wurtzite GaN (P6$_{3}$mc, No. 186), lithium incorporated on the gallium sublattice paired with iron incorporated on the gallium sublattice, charge -2, spin 5/2, about Cs symmetry, nucleus: N with 1 Fe at 1.88 Å, 2 Ga at 1.88 Å and 1 Li at 2.08 Å, 1.88 Å from the atom with the most spin by HSE06 -> ¹⁴N principal hyperfine coupling constant (smallest in magnitude) 3.72 MHz, ¹⁴N HFC principal value A$_{ii}$ (second largest in magnitude) 5.41 MHz, principal ¹⁴N hyperfine coupling constant of largest magnitude 7.23 MHz, part of the ¹⁴N hyperfine constant a$_{iso}$ due to core-electron spin polarization -2.50 MHz
2H-AlN, titanium incorporated on the aluminum sublattice paired with sulfur incorporated on the nitrogen sublattice, charge 0, spin 1, about C3v symmetry, nucleus: N with 4 Al at 1.93 to 1.94 Å and 1 Ti at 2.42 Å, 2.42 Å from the atom with the most spin by HSE06 -> ¹⁴N principal hyperfine coupling constant (smallest in magnitude) -0.69 MHz, ¹⁴N HFC principal value A$_{ii}$ (second largest in magnitude) -0.69 MHz, principal ¹⁴N hyperfine coupling constant of largest magnitude -1.83 MHz, part of the ¹⁴N hyperfine constant a$_{iso}$ due to core-electron spin polarization -0.31 MHz
beta-Si$_{3}$N$_{4}$ (P6$_{3}$/m, No. 176), silver incorporated on the silicon sublattice, charge -2, spin 1/2, about Cs symmetry, nucleus: N with 2 Si at 1.66 to 1.67 Å and 1 Ag at 2.04 Å, 2.04 Å from the atom with the most spin by HSE06 -> ¹⁴N principal hyperfine coupling constant (smallest in magnitude) 30.0 MHz, ¹⁴N HFC principal value A$_{ii}$ (second largest in magnitude) 30.7 MHz, principal ¹⁴N hyperfine coupling constant of largest magnitude 75.8 MHz, part of the ¹⁴N hyperfine constant a$_{iso}$ due to core-electron spin polarization -14.7 MHz
h-BN, vacant boron site paired with carbon incorporated on the nitrogen sublattice, at the measured lattice, charge -1, spin 1/2, about C1 symmetry, nucleus: N with 3 B at 1.42 to 1.63 Å, part of the defect, 2.82 Å from the atom with the most spin by HSE06 (remark: a lower, rearranged state exists) -> ¹⁴N principal hyperfine coupling constant (smallest in magnitude) -0.10 MHz, ¹⁴N HFC principal value A$_{ii}$ (second largest in magnitude) -0.16 MHz, principal ¹⁴N hyperfine coupling constant of largest magnitude 0.72 MHz, part of the ¹⁴N hyperfine constant a$_{iso}$ due to core-electron spin polarization -0.13 MHz
polar orthorhombic HfO$_{2}$ (Pca2$_{1}$, No. 29), nitrogen incorporated on the oxygen sublattice paired with nitrogen incorporated on the oxygen sublattice, charge +1, spin 1/2, on the O site with 3 Hf at a mean 2.10 Å and the O site with 3 Hf at a mean 2.10 Å, about C1 symmetry, nucleus: N with 1 N at 1.37 Å and 2 Hf at 2.05 to 2.16 Å, part of the defect and with the most spin by HSE06 (remark: the electron may be partly the host's own) -> ¹⁴N principal hyperfine coupling constant (smallest in magnitude) -7.15 MHz, ¹⁴N HFC principal value A$_{ii}$ (second largest in magnitude) -8.61 MHz, principal ¹⁴N hyperfine coupling constant of largest magnitude 78.2 MHz, part of the ¹⁴N hyperfine constant a$_{iso}$ due to core-electron spin polarization -28.7 MHz